According to r2SCAN ΔSCF on r2SCAN+rVV10 geometries, a surface O atom (bonded to H and 2 Hf; 0.1 Å above the adsorbate-free surface's top heavy atom) beside reacted EtSH (split into C2H5S (on Hf) and H (on O)) on pristine (001) facet of m-HfO₂ (adsorbed at a surface density of 0.95 × 10¹⁴ per cm²) (remark: its lab check passed, but had no case like this; the surface is metastable, as it has a lower form; other products may be lower) has an O 1s BE (vs. E_vac of the adsorbate-free surface, one-point calibration to experiment) of 537.73 eV, an O 1s binding energy shift relative to the substrate peak of 1.68 eV, an O 1s BE shift from the substrate line (initial-state part only) of 0.85 eV and a final-state component of the O 1s CLS (referenced to the substrate line) of 0.83 eV.
According to ωB97X-D3(BJ), the product complex of the gas-phase ligand exchange AlCl3 + AlI3 → AlCl2I + AlClI2 (singlet) has a separation of the aluminum and chlorine atoms between which the reaction forms a bond of 2.27 Å and an aluminum-chlorine bond order from Mayer analysis for the bond that the reaction forms of 0.69.
At the HSE06 on r2SCAN geometries level, an O atom (bonded to 4 Zn; 2.74 Å from the defect) at interstitial H (charge +1; as a hydroxyl; nearest metals Zn at 2.4 Å, Zn at 2.4 Å, Zn at 2.6 Å, Zn at 2.8 Å and Zn at 2.8 Å) in amorphous Ga-Zn oxide (Ga:Zn = 1:5) (remark: such values missed their lab check; a learned potential made the glass; includes a lasting rearrangement of the glass) shows a ¹⁷O QCC (C_Q) of 2.52 MHz.
At the rev-vdW-DF2//r2SCAN+rVV10 level, the reaction Si-H* + Ti(OiPr)4 → Si-Ti(OiPr)3* + iPrOH (ligand exchange on a hydrogen-ended surface) on H-terminated Si₀.₅Ge₀.₅(100)-(2×1) with one H per dimer atom (surface cell area 1.22 nm²) (remark: not checked against measurements; one random arrangement of the alloy) shows an energy of adsorption before reaction, with negative values for bound states of -0.77 eV, an energy of reaction between isolated reactants and isolated products of 0.35 eV, a reaction energy from separated reactants to adsorbed products, before desorption of 0.00 eV and a ΔE_des of the gaseous product of 0.35 eV.
According to RPBE//rev-vdW-DF2, HfI₃* dissociation to HfI₂* + I* over Si-terminated HfSi(210) (lattice constants b < c < a) (remark: this method puts whole depositions too far uphill) has an energy of reaction with all species adsorbed separately of 0.38 eV.
According to optB88-vdW//rev-vdW-DF2, CH₂NH* → CH₂* + NH* on TiSi₂(021) (C49, Si-term., a < c < b) (remark: the same calculation in rev-vdW-DF2 missed its lab check) has a saddle-point energy with respect to the gaseous reactant of -1.12 eV.
At the RPBE//rev-vdW-DF2 level, the fragmentation of adsorbed SiClOH into OH and SiCl adspecies on Si-terminated Mo₃Si(110) (remark: not checked against measurements) shows an energy of reaction with all species adsorbed separately of 0.05 eV.
According to PBE0-D3(BJ), gaseous InCl2(hfac) (hfac: hexafluoroacetylacetonato) has a dipole moment μ of 2.01 D, a HOMO level of -8.77 eV, a computed E_gap (HOMO-LUMO) of 5.17 eV, a zero-point vibrational energy (ZPVE) of 182.7 kJ mol⁻¹, a standard molar entropy S°_m(298 K) of 560 J/(mol K) and a harmonic ν̃ of the most intense IR band of 1701 cm⁻¹.
At the optB88-vdW on rev-vdW-DF2 geometries level, an ordered monolayer of the carboxylic acid C7H6O2 (R-COOH → RCOO* + ½ H2, R = phenyl) on bare W(110) substrate (remark: not checked against measurements; a small difference, which magnifies errors; at one density or more, a carboxylate has bent over, and binds through its carbon too) shows a differential reaction energy per molecule from 3.54 to 4.04 molecules/nm² (negative = favorable) of -2.6 eV.
According to r2SCAN-D4//ωB97X-D3(BJ), the gas-phase dissociative ionization e⁻ + GeF3Br → GeF3⁺ + Br + 2 e⁻ (remark: not checked against measurements) has a thermodynamic threshold (T = 0 K) of 13.57 eV.
At the DFT (LDA) level, Hf₀.₅Zr₀.₅O₂:Zn (3.12 cat%) in the monoclinic P21/c phase with compensating V_O on 1.56% of sites (epitaxially strained to the (001) plane of the polar phase at 0% biaxial strain, in its own lowest-energy orientation, single Zr₁₆Hf₁₅ZnO₆₃ SQS) (remark: not checked against measurements) shows a shortest pseudocubic lattice parameter of 4.995 Å, an intermediate pseudocubic lattice parameter of 5.190 Å and a pseudocubic long-axis length of 5.227 Å.
According to LAK ΔSCF on r2SCAN geometries, an In atom (with a share of the trapped electrons; neighbours O at 2.21, 2.22, 2.22 and 2.25 Å; H at 1.97 Å; nearest metal In at 2.87 Å; 1.97 Å from the defect) at an O vacancy holding one H (charge -1; as H on metal; the missing O was bonded to 2 In and 1 Zn; nearest metals In at 2.0 Å, In at 2.1 Å, Zn at 2.4 Å, Ga at 2.8 Å and Ga at 2.9 Å) in InGaZnO₄ in the amorphous phase (remark: not checked against measurements; a learned potential made the glass; metals trap two of the electrons, and in HSE06 such forms are almost never as stable as charge +1; without the cell's charged background, about 0.2 eV higher per unit of positive charge) has a XPS chemical shift ΔEb of the In 3d level relative to its mean in the defect-free film of -0.25 eV.
At the r2SCAN+rVV10 level, isolated Li atom on substrate-free 1T-PtSe₂ single layer with a cross-layer Se vacancy pair on nearest-neighbour top and bottom sites (adatom at its adsorption site, supercell with 46 sheet atoms) shows an absolute HOMO level on the vacuum scale, atom side of -4.96 eV and a LUMO level, with the atom-side vacuum level as zero of -4.43 eV.
According to transition-state theory on CCSD(T)//PBE0-D3(BJ), the gas-phase reaction TiCl3(O2CH) → TiHCl3 + CO2 (remark: not checked against measurements) has a log10 of the high-pressure-limit unimolecular rate constant k∞ in s⁻¹ at 200 °C of -4.4, a log10 of the high-pressure-limit unimolecular rate constant k∞ in s⁻¹ at 300 °C of -1.3 and a log10 of the high-pressure-limit unimolecular rate constant k∞ in s⁻¹ at 400 °C of 0.9.
At the scalar-relativistic MP2 level, an isolated pair of neutral Rb and Bi atoms (lowest electronic state found, relative to the separate atoms) (remark: not checked against measurements; lacks spin-orbit coupling, which matters here) shows an interaction potential at an internuclear distance of 3 Å of -0.447 eV.
At the DFT-HSE06 level, V_Hf in monoclinic hafnium zirconate (space group Pc, monoclinic) (polar orthorhombic phase, Hf and Zr in alternate (001) planes, charge -1, spin 1/2, about C1 symmetry, nucleus: Zr with 7 O at 2.05 to 2.33 Å, 4.18 Å from the atom with the most spin) (remark: the state is in doubt) shows a ⁹¹Zr nuclear quadrupole coupling constant (NQCC) of -26.1 MHz, an EFG asymmetry parameter η of 0.65 and a net unpaired spin inside the atomic Voronoi polyhedron of 0.000 electrons.
At the PBE0-D3(BJ)//ωB97X-D3(BJ) level, the gas-phase dissociation BMe(NMe2) → BMe + NMe2 (remark: not checked against measurements) shows a D_0 of 4.33 eV.
At the DFT-r2SCAN level, Nᵢ in diamond (carbon) (lowest formation energy configuration for each q) shows a relaxation volume ΔV_rel of the +1 charge state, Fermi energy at the valence band edge of 10.0 Å³, a relaxation volume in charge state +1 with the Fermi level at the conduction band minimum of 10.9 Å³, a minimum dE_f/dε over defect orientations for biaxial tensile strain in the (001) plane, q = +1, EF at the VBM of -742 meV/%, a biaxial strain coefficient of the defect formation energy ((001) plane, tensile positive), highest value over all orientations, charge state +1, Fermi energy at the valence-band edge of -161 meV/%, a dE_f/dε for uniaxial stress ∥ [110] (ε > 0 in tension, q = +1, EF = E_VBM, min. over orientations) of -366 meV/% and a strain coefficient of the formation energy (tension positive) for uniaxial loading along [110] with free lateral relaxation, most positive over orientations, charge +1, Fermi level at EV of -63 meV/%.
According to DFT-HSE06, the P_Si–B_Si complex in α-quartz silicon dioxide (charge -1, spin 1/2, about C1 symmetry, nucleus: O with 1 P at 1.61 Å and 1 Si at 1.62 Å, 1.61 Å from the atom with the most spin, the lower in isotropic coupling's size of 2 such) (remark: this charge is never the stable one) has a p-orbital spin population in the atom's PAW sphere of 0.012 electrons.
According to PBEsol on r2SCAN+rVV10 geometries, oxygen-deficient Al-doped rutile TiO₂ (2 Ti-site Al and 1 O vacancy in 16 f.u.) (most energetically favorable configuration examined, (101) film epitaxially constrained to the MoO₂ lattice, symmetry P1, ideal rutile parent-cell axes) (remark: not checked against measurements; the rutile cell can't hold a distortion that may lower it; for one orientation of the dopants) has a mean Z*aa(O) of -2.41 e, a site-averaged b-axis Born effective charge of oxygen of -2.54 e and a mean cc component of the Born effective charge tensor of O of -3.33 e.
At the DFT-PBEsol level, polar orthorhombic (Pca21) ZrO₂ with 12.5% Ce on the cation sites, the dopants filling adjacent cation planes in turn, normal to the b axis (fully relaxed Zr₂₈Ce₄O₆₄ supercell) (remark: not checked against measurements) shows a K_VRH of 207 GPa and a shear modulus (Voigt–Reuss–Hill average) of 93 GPa.
At the ωB97X-D3(BJ) level, the oxidative addition (OA) saddle point of the gas-phase reaction RuCl₂(CO)₂ + HCl → RuHCl₃(CO)₂ (along the singlet reaction coordinate) shows a length of the breaking Cl–H bond of 1.90 Å, a Cl-H Mayer bond order (breaking bond) of 0.20, a Ru···Cl separation in the nascent bond of 2.32 Å, a Mayer bond order between the bond-forming Ru and Cl atoms of 0.83, a Ru···H separation in the nascent bond of 1.57 Å and a Mayer bond order between the bond-forming Ru and H atoms of 0.69.
According to r2SCAN+rVV10, single Bi atom on freestanding pristine monolayer GaS (adatom at its adsorption site, supercell with 64 sheet atoms) has an absolute HOMO level on the vacuum scale, atom side of -5.35 eV and a LUMO level, with the atom-side vacuum level as zero of -3.69 eV.
At the ωB97X-D3(BJ) level, the transition state of the gas-phase reaction Hf(CH3O)(MeCp)2(CH3) + cyclo[NHSiH2NHSiH2] → Hf(cyclo[NSiH2NHSiH2])(MeCp)2(CH3) + CH3OH (singlet path; second reactant: a molecular model of a silazane ring of two Si; surface modeled: silicon nitride) shows a length of the breaking Hf–O bond of 2.32 Å, a Hf-O Mayer bond order (breaking bond) of 0.52, a length of the breaking H–N bond of 1.26 Å, a H-N Mayer bond order (breaking bond) of 0.39, a Hf···N separation in the nascent bond of 2.29 Å and a Mayer bond order between the bond-forming Hf and N atoms of 0.58.